First-principles data

formula	space group	system	functional	remark	result
bixbyite O3Y2	-	F_O–F_O pair, most stable configuration of each charge state	DD-r²SCAN	the supercell may bias an open shell's anisotropy; not checked against measurements	minimum dE_f/dε over defect orientations for biaxial tensile strain in the (001) plane, q = -1, E_F at the VBM -111 meV/%; (dE_f/dε_∥)_max over orientations, (001) biaxial strain, tension positive, q = -1, E_F = E_VBM -74 meV/%; lowest slope of formation energy vs. tensile strain among defect orientations, uniaxial stress along [110], charge -1, Fermi level at the valence band maximum -52 meV/%; maximum strain derivative of the defect formation energy over orientations, uniaxial tension along [110], charge state -1, Fermi level at the VBM -20 meV/%
amorphous oxide with a metal composition of In:Ga:Zn = 3:1:1	-	O atom (neighbours In at 2.10 Å (which has 5 O), In at 2.12 Å (6 O), In at 2.12 Å (5 O); 2.23 Å from the defect) at an O vacancy (charge +2; the missing O was bonded to 3 In; nearest metals In at 2.2 Å, In at 2.2 Å, In at 2.7 Å, In at 3.4 Å and In at 3.6 Å), spectral broadening 1 eV, measured ZnO peak used as the energy calibration standard	r²SCAN with half a core hole	such values missed their lab check; a learned potential made the glass; includes a lasting rearrangement of the glass	onset energy of the oxygen K-edge NEXAFS spectrum at the 0.25 Mb level 531.31 eV; E_centroid (O K-edge XAS, 528–548 eV) 538.14 eV; photon energy of the 1st of 3 absorption maxima at the oxygen K edge 533.3 eV; energy of the 2nd of 3 peaks in the O K-edge XANES 536.2 eV; hν at O K-edge XAS peak 3 of 3 539.7 eV
Si2W	I4/mmm, no. 139	C11b crystal, stretched in the [101] direction, cell otherwise free to relax	r2SCAN meta-GGA	this method missed its lab check; in r2SCAN an instability sets in before the peak	ideal tensile strength (first maximum of the true stress) 39.1 GPa; ideal strength normalized by Young's modulus 0.073
C2H6* → C2H5* + H* on N/Ti-terminated TiN(100)	-	-	RPBE//rev-vdW-DF2	-	energy of the activated complex relative to the reactant in the gas phase 1.89 eV
the gas-phase dissociative ionization e⁻ + BMe2Br → BMeBr + CH3⁺ + 2 e⁻	-	-	PBE0-D3(BJ)//ωB97X-D3(BJ)	not checked against measurements	thermochemical threshold at 0 K 14.35 eV
gas-phase ion-pair formation e⁻ + BMe2Br → BMeBr⁺ + CH3⁻ + e⁻	-	-	CCSD(T)//ωB97X-D3(BJ)	not checked against measurements	thermochemical threshold at 0 K 11.02 eV
amorphous TiO2 film surface with an areal OH density of 4.1/nm²	-	reaction O-H* + Ru(EtCp)2 → O-Ru(EtCp)* + EtCpH (Ru(EtCp)2 = bis(ethylcyclopentadienyl)ruthenium) at a full inhibitor layer of acetic acid (bound by AcOH + OH* → C2H3O2* + H2O; 4.1 per nm²), less one molecule per cell,, A = 1.46 nm² per cell	rev-vdW-DF2//r²SCAN+rVV10	not checked against measurements; an unconfirmed saddle; one patch of a glass that a learned potential made	ΔE‡ relative to the separated reactants 1.08 eV; reaction barrier from the adsorbed state 2.08 eV; ΔE‡ shift of the TS level by the inhibitor (inhibited − uninhibited, best site on each) 0.62 eV
cubic In2O3	-	Ga_In center, indium site having 6 oxygen neighbours, mean distance 2.18 Å, excess of spin-up over spin-down worth 1 μB at charge +1 and 0 μB at charge 0	HISS	-	configuration-coordinate difference ΔQ between the q = +1 and q = 0 equilibrium geometries 3.35 amu^½ Å; maximum atomic displacement between charge states +1 and 0 0.26 angstrom
removal of OH from gaseous CrO2(OH) to leave CrO2	-	-	PBE0-D3(BJ)//ωB97X-D3(BJ)	not checked against measurements; the double hybrid and the other functionals disagree	ΔE_diss(0 K) 3.83 eV
low-density a-InGaZnO4 (ρ = 5.53 g/cm³)	-	O atom (bonded to 1 In and 2 Ga; 3.75 Å from the defect) at an O vacancy (charge +2; the missing O was bonded to 2 In, 1 Ga and 1 Zn; nearest metals Ga at 2.0 Å, Zn at 2.0 Å, In at 2.2 Å, In at 2.7 Å and In at 2.8 Å)	r2SCAN meta-GGA	such values missed their lab check; a learned potential made the glass	C_Q(¹⁷O) 4.52 MHz; electric field gradient asymmetry parameter 0.69
GaN(10-10) with coadsorbed OH (one on each surface Ga) and H (one on each surface N)	-	etch step *Ga + *OH + HI(g) → *Ga-I + H2O(g) (HI turning OH into H2O), simulation cell of 0.99 nm²	r²SCAN+rVV10	-	change in outward dipole moment per cell after the reaction step and removal of any gaseous product, relative to the surface before the step -0.12 e Å
the (11-21)[1-100] symmetric tilt grain boundary in hcp Hf	-	-	LAK + Landauer transport	the same calculation in r2SCAN missed its lab check	RA 1.81 fΩ m²; R̄ 48.0 %; ballistic Landauer conductance per unit area 0.2646 ×10¹⁵ S/m²